Compound & Space group & Method & Result \\
\hline
Al4AgPt3Ca2 & P-4m2, no. 115 & DFT (r2SCAN) & DOS(EF) 0.52 per eV per atom \\
Zr3Co2IrGa3 & P-62m & DFT (r2SCAN) & minimum iridium–gallium bond distance d_min 2.57 Å; minimum cobalt–gallium bond distance d_min 2.58 Å; minimum zirconium–cobalt bond distance d_min 2.73 Å \\
Bi2ErTl3Se6 & C2/m, no. 12 & r2SCAN+rVV10 & splitting of the top two valence bands 0.77 eV \\
C14H30N4O10 & P-1, no. 2 & r2SCAN+rVV10 & elastic stiffness constant C24 -1.9 GPa; elastic stiffness constant C25 0.3 GPa; elastic stiffness constant C26 2.6 GPa; elastic stiffness constant C34 -0.1 GPa; elastic stiffness constant C35 9.2 GPa; elastic stiffness constant C36 1.7 GPa \\